Calculated properties

DFT-HSE06 run on ordered Ta₀.₇₅Nb₀.₂₅W₂ in P3m1, neutral W monovacancy (V_W) (site 1 of 8), 36-atom supercell finished: electronic density of states near the Fermi level (within about 0.4 eV) = 0.489 states/eV per atom
HSE12 run on MoV₃ in Fm-3m, neutral vanadium monovacancy (v_V) (next to 8 V), 32-atom supercell finished: electronic density of states near the Fermi level (within about 0.4 eV) = 0.884 states/eV per atom